First-principles data

When the RuBe4 (110) surface [I4/m] is calculated with DFT (r2SCAN), the work function is 4.0 eV. When FeVO4-II is calculated with r2SCAN+U, the calculated least direct gap is 2.42 eV. Measurements on FeVO4 (phase I, P-1) find a band gap of 2.1 eV. We ran r2SCAN's bands fitted to HSE06's (with spin-orbit coupling) on HgBeTe2 [I-42d] (temperature: 300, bands: hse06, doping: 18) and found that its band gap of the bands used, in HSE06 with spin-orbit coupling, negative for an overlap is 1.56 eV. We ran hybrid DFT (HSE06) on Ca3SbCl3 [Pm-3m] and found that its highest vibration at Γ, without the longitudinal shift, in HSE06 is 256 cm⁻¹, its scattering efficiency of the strongest Raman line above 50 cm⁻¹ in HSE06 is 0.0 10⁻⁹ per cm and steradian and its scattering efficiency of all the Raman lines above 50 cm⁻¹, longitudinal ones aside, in HSE06 is 0.0 10⁻⁹ per cm and steradian.